Calculated properties

Q: What does BEEF-vdW on rescaled rev-vdW-DF2 geometries give for Sb substituting for one Rh atom in the first layer of the Rh(110) surface (remark: the same calculation in rev-vdW-DF2 missed its lab check on pure metals)?
A: The substitution energy of Sb for Rh (Sb referenced to gas-phase SbH3 minus 3/2 H2, Rh to solid Rh) is -3.68 eV and the ΔE_seg (this site minus the equivalent site at 5.2 Å depth) is -1.81 eV.